## Nb4N3 (space group I4/mmm), interstitial Zn
optB86b-vdW on r2SCAN geometries results
remark: not checked against measurements
heat of solution of Zn from bulk zinc: 3.44 eV

## Pd2Si (space group P-62m), Hf on Si's site, the lowest of the inequivalent sites
DFT (r2SCAN) results
remark: not checked against measurements
Hf impurity formation energy, referenced to bulk Hf and bulk Si: 0.28 eV

## vanadium mononitride (VN) (space group P6̄m2, No. 187), vanadium-site zinc (Zn_V), rich limits from the elemental reference phases or the onset of spontaneous vacancy formation, neglecting secondary compound phases
RPBE on r2SCAN geometries results
remark: not checked against measurements; a structure wasn't relaxed in its final electronic state
solution energy of Zn under V-rich conditions, relative to bulk Zn: 4.59 eV
solution energy of Zn under N-rich conditions, relative to bulk Zn: 2.64 eV

## interstitially incorporated La in amorphous MgSiO₃, net charge 0, mean of per-cell minimum-energy sites
PBEsol on r2SCAN geometries results
remark: not checked against measurements; a learned potential made the glass; charge or spin leaves the guest in some cells; the glass settled further in some cells
insertion energy relative to bulk La: -0.33 eV
formation energy with μ_La set to the energy of an isolated La atom: -5.08 eV

## titanium monocarbide (TiC) (space group Fm3̄m, No. 225), titanium-site yttrium (Y_Ti)
DFT (r2SCAN) results
remark: not checked against measurements
Y impurity formation energy, referenced to bulk Y and bulk Ti: 3.46 eV

## niobium metal (Nb) (space group Im3̄m, No. 229), interstitial iridium (Irᵢ)
RPBE on r2SCAN geometries results
remark: not checked against measurements
heat of solution of Ir from bulk iridium: 1.90 eV

## amorphous LaAlO3, one Kr atom, at one cell's lowest site, centred 2.18 Å from the nearest atom of the undisturbed glass, closest contact Kr to O 2.83 Å
PBE0-D3(BJ) on r2SCAN+rVV10 geometries results
remark: not checked against measurements; a learned potential made the glass; bonds of the glass change; the energy may include a settling of the glass
incorporation energy E_inc (free-gas reference, negative means bound): 1.55 eV

## trinickel silicide (Ni₃Si) (space group Pm3̄m, No. 221), silicon-site rhenium (Re_Si)
optB86b-vdW on r2SCAN geometries results
remark: not checked against measurements
Re impurity formation energy, referenced to bulk Re and bulk Si: 2.19 eV

## IrO2 (space group P42/mnm), Sb on Ir's site
DFT (r2SCAN) results
remark: not checked against measurements
Sb impurity formation energy, referenced to bulk Sb and bulk Ir: -1.35 eV

## interstitial Ti atom in amorphous hydrogenated silicon carbonitride, a-SiCN:H, containing 39 at.% H, q = +2 e, Fermi level in mid-gap, arithmetic mean over the global-minimum sites of the cells
PBEsol on r2SCAN geometries results
remark: not checked against measurements; the glass is a bond-switching model; the glass settled further in some cells
insertion energy relative to bulk Ti: 2.14 eV
formation energy with μ_Ti set to the energy of an isolated Ti atom: -3.68 eV

## tantalum monocarbide (TaC) (space group Fm3̄m, No. 225), tantalum-site beryllium (Be_Ta)
RPBE on r2SCAN geometries results
remark: not checked against measurements
Be impurity formation energy, referenced to bulk Be and bulk Ta: 2.65 eV

## an extra Rh atom in amorphous TiSi2O6, charge +2, Fermi level at mid-gap, mean over cells' lowest sites
DFT (r2SCAN) results
remark: not checked against measurements; a learned potential made the glass
insertion energy relative to bulk Rh: 2.29 eV
formation energy with μ_Rh set to the energy of an isolated Rh atom: -3.11 eV

## NbN (space group P-6m2), Mn on Nb's site, rich limits set by the pure elements or spontaneous vacancies, ignoring other compounds
PBEsol on r2SCAN geometries results
remark: not checked against measurements
solution energy of Mn under Nb-rich conditions, relative to bulk Mn: 2.42 eV
solution energy of Mn under N-rich conditions, relative to bulk Mn: -0.24 eV

## amorphous SiBCN with 8% H and one added Ag atom, q = -1 e, Fermi level in mid-gap, arithmetic mean over the global-minimum sites of the cells
DFT (r2SCAN) results
remark: not checked against measurements; the glass is a bond-switching model; the guest binds to a flaw of the glass in some cells
insertion energy relative to bulk Ag: 0.73 eV
formation energy with μ_Ag set to the energy of an isolated Ag atom: -2.14 eV

## Ni2Al3 (space group P-3m1), Br trapped at a vacancy of Ni, Br next to 7 Al, including the vacancy's formation, Br taken from Br2 gas, removed Ni referred to the pure element
DFT (r2SCAN) results
remark: not checked against measurements
solution energy E_sol excluding zero-point energy: 4.01 eV
ZPE-corrected solution energy: 4.03 eV

## tantalum mononitride (TaN) (space group P6̄m2, No. 187), interstitial palladium (Pdᵢ)
DFT (r2SCAN) results
remark: not checked against measurements; it pushes an atom of N off its site
heat of solution of Pd from bulk palladium: 12.15 eV

## molybdenum disilicide (MoSi₂) (space group I4/mmm, No. 139), silicon-site calcium (Ca_Si), rich limits from the elemental reference phases or the onset of spontaneous vacancy formation, neglecting secondary compound phases
DFT (r2SCAN) results
remark: not checked against measurements; may not be converged with the cell's size
solution energy of Ca under Mo-rich conditions, relative to bulk Ca: 2.93 eV
solution energy of Ca under Si-rich conditions, relative to bulk Ca: 3.63 eV

## zirconium disilicide (ZrSi₂) (space group Cmcm, No. 63), interstitial lithium (Liᵢ)
DFT (r2SCAN) results
remark: not checked against measurements
heat of solution of Li from bulk lithium: 0.85 eV

## vitreous GeSe₂, one Kr atom, most favorable site in one cell, center to nearest glass atom 1.89 Å before insertion, shortest contact after insertion 3.53 Å for Kr–Se
rev-vdW-DF2 on r2SCAN+rVV10 geometries results
remark: not checked against measurements; a learned potential made the glass; counted from a lower form of the glass
incorporation energy E_inc (free-gas reference, negative means bound): -0.18 eV

## molybdenum monocarbide (MoC) (space group P6̄m2, No. 187), molybdenum-site tantalum (Ta_Mo)
RPBE on r2SCAN geometries results
remark: not checked against measurements
Ta impurity formation energy, referenced to bulk Ta and bulk Mo: -0.18 eV

## WSi2 (space group I4/mmm), interstitial Cd
PBEsol on r2SCAN geometries results
remark: not checked against measurements; may not be converged with the cell's size; a lower, disordered structure isn't counted; it pushes an atom of Si off its site
heat of solution of Cd from bulk cadmium: 8.08 eV

## pentatitanium trisilicide (Ti₅Si₃) (space group P6₃/mcm, No. 193), titanium-site osmium (Os_Ti), most favorable crystallographically distinct site
PBEsol on r2SCAN geometries results
remark: not checked against measurements
Os impurity formation energy, referenced to bulk Os and bulk Ti: 0.21 eV

## interstitially incorporated Sb in amorphous Ni₆₀Nb₄₀, largest interstitial voids as initial sites, relaxed, arithmetic mean over sites
DFT (r2SCAN) results
remark: not checked against measurements; a learned potential made the glass
insertion energy relative to bulk Sb: 0.43 eV
saddle-point energy of the lowest-barrier hop relative to bulk Sb: 2.10 eV

## IrAl (space group Pm3̄m, No. 221), aluminum-site niobium (Nb_Al)
optB86b-vdW on r2SCAN geometries results
remark: not checked against measurements; may not be converged with the cell's size
Nb impurity formation energy, referenced to bulk Nb and bulk Al: 2.11 eV

## rhodium silicide (RhSi) (space group Pnma, No. 62), silicon-site platinum (Pt_Si)
RPBE on r2SCAN geometries results
remark: not checked against measurements
Pt impurity formation energy, referenced to bulk Pt and bulk Si: 2.82 eV

## interstitially incorporated Ir in amorphous WO₃, q = +1 e, Fermi level in mid-gap, arithmetic mean over the global-minimum sites of the cells
PBEsol on r2SCAN geometries results
remark: not checked against measurements; a learned potential made the glass; charge or spin leaves the guest in some cells
insertion energy relative to bulk Ir: 0.73 eV
formation energy with μ_Ir set to the energy of an isolated Ir atom: -7.65 eV

## Ru₂Al₃ (space group I4/mmm, No. 139), ruthenium-site titanium (Ti_Ru), rich limits from the elemental reference phases or the onset of spontaneous vacancy formation, neglecting secondary compound phases
DFT (r2SCAN) results
remark: not checked against measurements
solution energy of Ti under Ru-rich conditions, relative to bulk Ti: 0.99 eV
solution energy of Ti under Al-rich conditions, relative to bulk Ti: -0.92 eV

## nickel disilicide (NiSi₂) (space group Fm3̄m, No. 225), silicon-site tungsten (W_Si), rich limits from the elemental reference phases or the onset of spontaneous vacancy formation, neglecting secondary compound phases
RPBE on r2SCAN geometries results
remark: not checked against measurements
solution energy of W under Ni-rich conditions, relative to bulk W: 1.17 eV
solution energy of W under Si-rich conditions, relative to bulk W: 1.64 eV

## an extra Cr atom in hydrogenated amorphous silicon carbonitride (SiCN:H) with 39% H, charge +2, Fermi level at mid-gap, mean over cells' lowest sites
DFT (r2SCAN) results
remark: not checked against measurements; the glass is a bond-switching model; the glass settled further in some cells
insertion energy relative to bulk Cr: 3.31 eV
formation energy with μ_Cr set to the energy of an isolated Cr atom: -0.18 eV

## WN (space group Pm-3m), Re on W's site, rich limits set by the pure elements or spontaneous vacancies, ignoring other compounds
optB86b-vdW on r2SCAN geometries results
remark: not checked against measurements
solution energy of Re under W-rich conditions, relative to bulk Re: 0.75 eV
solution energy of Re under N-rich conditions, relative to bulk Re: -0.34 eV

## tantalum disilicide (TaSi₂) (space group P6₂22, No. 180), interstitial osmium (Osᵢ)
optB86b-vdW on r2SCAN geometries results
remark: not checked against measurements
heat of solution of Os from bulk osmium: 3.31 eV

## interstitially incorporated Co in amorphous MgAl₂O₄, q = +1 e, Fermi level in mid-gap, arithmetic mean over the global-minimum sites of the cells
HSE06 on r2SCAN geometries results
remark: not checked against measurements; a learned potential made the glass
formation energy with μ_Co set to the energy of an isolated Co atom: -2.47 eV